Computed values

With r2SCAN+D3(BJ), we obtain for V2MoTe6 (C2/m, #12) a lowest zone-center optical phonon frequency (negative if imaginary) of 58.59 cm^-1. With r²SCAN, we obtain for Zn2HfSiO6 (R3, #146) an enthalpy of formation of -2.57 eV atom⁻¹.